{"compound": "a-Al2O3/a-In3GaZn2O8 stack", "system": "O atom (bonded to 1 Ga at 1.88 Å, 2 Zn at 1.95 to 2.05 Å and 1 In at 2.31 Å; 5.3 Å from the defect's centre; 6.9 Å into the amorphous In3GaZn2O8 from the interface) at an O vacancy with added 2 F (charge 0; 6.6 Å into the amorphous In3GaZn2O8 from the interface) in a stack", "method": "HSE06", "remark": "one small model of the interface; includes a wider rearrangement of the stack", "q_IAO(O) in the ground state [e]": -1.02}
{"compound": "NaCl-type lutetium monosulfide", "method": "RPBE + Boltzmann transport", "remark": "the same calculation in r2SCAN missed its lab check; the phonons aren't converged; the mean free path is too short for Boltzmann transport to be reliable", "ρ_ph(295 K) [μΩ cm]": 34.7, "ρ_ph(373 K) [μΩ cm]": 43.9, "ρ_ph(673 K) [μΩ cm]": 77.2}
{"compound": "clean Cu(111)", "system": "reaction HfCp(NMe2)3 → Hf(C5H5)(NMe2)2* + NMe2* (HfCp(NMe2)3 = (cyclopentadienyl)tris(dimethylamido)hafnium) at a full inhibitor layer of 1,2,4-triazole (bound by triazole → C2H2N3* + ½ H2; 5.4 per nm²), surface cell area 1.48 nm²", "method": "rev-vdW-DF2//r²SCAN+rVV10", "remark": "not checked against measurements; the inhibitors move aside, over an unknown barrier", "energy of the adsorbed products relative to the separated reactants [eV]": -0.61}
{"compound": "tantalum nitride", "space_group": "P-6m2", "system": "randomly placed C atoms on N sites, 11.8 defects per 100 lattice sites, i.e. 24% of the N sublattice", "method": "PBEsol", "shortest C–C distance [Å]": 2.86, "shortest C–N distance [Å]": 2.84, "shortest C–Ta distance [Å]": 2.20, "shortest N–N distance [Å]": 2.84, "shortest N–Ta distance [Å]": 2.20, "shortest Ta–Ta distance [Å]": 2.83}
{"compound": "CH3CO(a) → CH2CO(a) + H(a) on the Ir(111) surface with a preadsorbed zinc density of 15.5 atoms/nm²", "system": "supercell area of 1.03 nm²", "method": "harmonic transition-state theory on optB88-vdW//rev-vdW-DF2", "remark": "the same calculation in rev-vdW-DF2 missed its lab check on clean surfaces' barriers", "log10 of the forward rate coefficient in s⁻¹ at 200 °C": -3.5, "log10 of the forward rate coefficient in s⁻¹ at 300 °C": -0.7, "log10 of the forward rate coefficient in s⁻¹ at 400 °C": 1.2, "log10 of the reverse rate constant in s⁻¹ at 300 °C, per site at unit coverages": 8.8}
{"compound": "aqueous conversion of [Fe(NH2OH)2(H2O)4]³⁺ (octahedral, sextet, ligand bound by 2 O on N, protonated at amine N ×2) to [Fe(NH2OH)2(H2O)5]³⁺ (capped octahedral, sextet, ligand bound by 2 O on N, protonated at amine N ×2)", "system": "balanced by liquid water; ligand, in any protonation state: hydroxylamine", "method": "r²SCAN-D4/SMD//B3LYP-D4 with no outer waters", "remark": "not checked against measurements", "change in standard Gibbs free energy at 25 °C [kJ mol⁻¹]": 31.0}
{"compound": "[Co(CHO2)(H2O)5]⁺ dissolved in water", "system": "octahedral, quartet, ligand bound by 1 carboxyl O; ligand, in any protonation state: formate", "method": "B3LYP-D4/C-PCM with 12 explicit outer waters", "mean Co–O_carboxyl distance [Å]": 2.126, "⟨r(Co–OH2)⟩ [Å]": 2.145, "number of hydrogen bonds accepted from the solute by outer-shell water molecules": 9, "number of solute–outer water hydrogen bonds with the solute as acceptor": 6}
{"compound": "zinc-blende GaAs", "space_group": "F-43m", "system": "interstitial Mo, charge 0, atom: As with 4 Ga at 2.44 to 2.51 Å and 1 Mo at 2.86 Å, 2.9 Å from the defect", "method": "PBEsol ΔSCF on r²SCAN geometries", "remark": "such values missed their lab check; one k-point can split like atoms by about 0.3 eV", "binding-energy shift of the As 3d photoemission peak from its position in the defect-free material [eV]": -0.06}
{"compound": "gas-phase reaction SiH2(CH3)2 → Si(CH3)2 + H2", "method": "RPBE//PBE0-D3(BJ)", "remark": "not checked against measurements", "Δ_rH(298 K) [kJ mol⁻¹]": 212.5}
{"compound": "N on O's site in amorphous In-Ga-Zn oxide (In:Ga:Zn = 1:2:1)", "system": "at an O site originally bonded to Zn at 1.87 Å, Zn at 1.91 Å, In at 1.99 Å", "method": "HSE06", "remark": "a learned potential made the glass; not checked against measurements, and a related check on crystals missed; one site in one model; includes a lasting rearrangement of the glass", "(+1/-1) transition level above the valence band [eV]": 1.98}
{"compound": "the reaction CH2CHCCH* → CHCHCCH* + H* on Si-terminated hexagonal MoSi2(10-11)", "method": "rev-vdW-DF2", "remark": "a much lower path may exist", "d_TS(C-H), breaking bond [Å]": 1.45, "magnitude of the TS imaginary frequency with the slab atoms held fixed [cm^-1]": 837, "net Bader charge of the adsorbate at the transition state [e]": -2.77, "zero-point vibrational energy correction to the forward reaction barrier [eV]": -0.14}
{"compound": "gas-phase dissociative ionization e⁻ + SnH2(vinyl) → SnH(vinyl)⁺ (rearranged) + H + 2 e⁻", "method": "PBE0-D3(BJ)//ωB97X-D3(BJ)", "remark": "not checked against measurements", "minimum energy thermochemically required for the reaction at 0 K [eV]": 8.39}
{"compound": "free-standing pristine monolayer 1T-ZrS2", "method": "HSE06+rVV10 on r²SCAN+rVV10 geometries", "E_HOMO vs. vacuum [eV]": -7.12, "lowest unoccupied level relative to vacuum [eV]": -5.12}
{"compound": "amorphous Si3N4 surface with 4.3 NH2 nm⁻² and 4.3 NH nm⁻²", "system": "bis(cyclopentadienyl)dimethylhafnium adsorbed on a full inhibitor layer of acetylacetone (enol) (bound by Hacac + NH2* → C5H7O2* + NH3; 3.4 per nm²), less one molecule per cell,, surface cell area 1.16 nm²", "method": "HSE06-D3(BJ)//r²SCAN+rVV10", "remark": "not checked against measurements; one patch of a glass that a learned potential made; the slab has a lower form", "adsorption energy for molecular (undissociated) adsorption, negative if favourable [eV]": -0.80}
{"compound": "vacuum-separated ZrO2 (001) slab containing 6 cation planes and constructed from the tetragonal structure (space group P42/nmc)", "system": "indices for (a, b, c) = (3.6, 3.6, 5.2) Å, 1 H2O(ads) per 26 Å² on each side", "method": "LDA on r²SCAN+rVV10 geometries", "remark": "not checked against measurements; the film left that phase as it relaxed, and what it became depends on the search; sensitive to the arrangement of H", "magnitude of the vacuum-level step across the film [eV]": 0.00}
{"compound": "HfF4 in the amorphous phase", "system": "top Hf atom (originally bonded to 6 F) carrying 3 Cl (the surface has 3 F fewer), 1.39 nm² supercell", "method": "r²SCAN+rVV10", "remark": "a state may be metastable; one site of one small amorphous model", "Bader charge q of the hafnium atom [e]": 2.65, "net Bader charge of all ligands [e]": -1.82, "Hf atom outward displacement [Å]": 0.06, "shortest bond distance from the Hf atom to the surface [Å]": 2.04, "no. of Hf-surface bonds left": 3}
{"compound": "silicon", "system": "Ga–Zn defect pair (Ga_{Si}–Zn_{Si}), most stable configuration of each charge state", "method": "DD-r²SCAN", "relaxation volume ΔV_rel of the 0 charge state [Å³]": 7.4, "(dE_f/dε_∥)_min over orientations, (001) biaxial strain, tension positive, q = 0 [meV/%]": -88, "maximum dE_f/dε over defect orientations for biaxial tensile strain in the (001) plane, charge state 0 [meV/%]": -43, "strain derivative of the defect formation energy for uniaxial stress along [110] (tensile strain positive), charge state 0, minimum over defect orientations [meV/%]": -102, "strain sensitivity of the defect formation energy under [110] uniaxial tensile stress, signed maximum over orientations (q = 0) [meV/%]": 20}
{"compound": "MgAl2O4 spinel", "space_group": "Fd-3m", "system": "N on O's site, with the pure elements as reservoirs", "method": "r²SCAN with HSE06 band edges", "remark": "not checked against measurements", "formation energy (E_F = E_g/2) [eV]": 5.46, "ground-state defect charge for E_F − E_V = E_g/2 [e]": -1}
{"compound": "gaseous SnMe3(NHtBu)", "system": "name: (tert-butylamido)trimethyltin", "method": "binary-encounter-Bethe (BEB) theory on Hartree-Fock orbitals with an ωB97M-V threshold", "remark": "not checked against measurements", "electron-impact total ionization cross section (TICS) at 8 eV [Å²]": 0.0152, "electron-impact total ionization cross section (TICS) at 10 eV [Å²]": 0.415, "electron-impact total ionization cross section (TICS) at 12 eV [Å²]": 1.12, "electron-impact total ionization cross section (TICS) at 15 eV [Å²]": 3.13, "electron-impact total ionization cross section (TICS) at 20 eV [Å²]": 9.01, "electron-impact total ionization cross section (TICS) at 30 eV [Å²]": 17.5}
{"compound": "bare Ru(0001) versus amorphous Ta2O5 with 4.7 OH per nm²", "system": "initial uptake of bis(ethylcyclopentadienyl)ruthenium after the inhibitor 3-hexyne (100 Pa; a layer with a one-molecule gap in each cell wherever it stays), precursor at 10 Pa", "method": "transition-state theory on r²SCAN+rVV10 (no better than guessing on published processes)", "remark": "this method missed its lab check on sticking probabilities; first steps on ideal surfaces, not a film's selectivity; one patch of a glass that a learned potential made; the slab has a lower form; this approach missed its lab check on selectivity; uptake on Ru(0001) is rough", "log10 uptake rate on Ru(0001) minus log10 uptake rate on Ta2O5 at 250 °C": 4.0, "log10 uptake rate on Ru(0001) minus log10 uptake rate on Ta2O5 at 350 °C": 3.4}
{"compound": "a-SiO2 (4.1 OH/nm²)", "system": "N atom (in a molecule with no bond to the surface; bonded to 2 C and Si; accepting an H bond from O) of intact adsorbed SiMe3(NMe2), coverage 0.69 × 10¹⁴ cm⁻²", "method": "HSE06 ΔSCF on r²SCAN+rVV10 geometries", "remark": "its lab check passed, but had no case like this; one small patch, and a learned potential made the glass; the surface is metastable, as it has a lower form", "N 1s BE (vs. E_vac of the adsorbate-free surface, one-point calibration to experiment) [eV]": 404.55}
{"compound": "single Au atom adsorbed on Ag(111)", "method": "transition-state theory on PBEsol with r²SCAN+rVV10's prefactor", "remark": "the same calculation in r2SCAN+rVV10 missed its lab check on barriers; only a scale, as the barrier is under 3 kT", "per-path rate constant for hopping in the lowest-barrier direction at 100 °C [s⁻¹]": 7.5e+10, "per-path rate constant for hopping in the lowest-barrier direction at 250 °C [s⁻¹]": 1.7e+11, "per-path rate constant for hopping in the lowest-barrier direction at 400 °C [s⁻¹]": 2.6e+11}
{"compound": "3C-silicon carbide", "space_group": "F-43m", "system": "Be-on-C substitution, q = +4, Be relaxed off-site to a vacancy–interstitial-like geometry, no electron–phonon scattering, defect density 1e20 cm⁻³", "method": "HSE06 (partly with r²SCAN force constants) + T-matrix and Boltzmann transport", "remark": "the same calculation in r2SCAN missed its lab check on dopants that give free carriers; from a small supercell, whose images affect the defect strongly", "mean inverse phonon lifetime at 2 THz from the defect mass difference alone [ns⁻¹]": 0.00073, "mean inverse phonon lifetime at 3 THz from the defect mass difference alone [ns⁻¹]": 0.0038, "mean inverse phonon lifetime at 4 THz from the defect mass difference alone [ns⁻¹]": 0.012, "mean inverse phonon lifetime at 6 THz from the defect mass difference alone [ns⁻¹]": 0.069, "mean inverse phonon lifetime at 8 THz from the defect mass difference alone [ns⁻¹]": 0.30, "mean inverse phonon lifetime at 12 THz from the defect mass difference alone [ns⁻¹]": 0.51}
{"compound": "clean Ru(0001)", "system": "C atom (bonded to 3 H and C; one of 3 alike) of intact adsorbed NEt3, coverage 0.99 × 10¹⁴ cm⁻²", "method": "RPBE ΔSCF on r²SCAN+rVV10 geometries", "remark": "its lab check passed, but had no case like this; the hole is probably overscreened in this small cell; a charge-transfer final state, so the main line may lie higher", "E_B(C 1s) (E_F = 0, calibrated to one experimental line) [eV]": 285.58}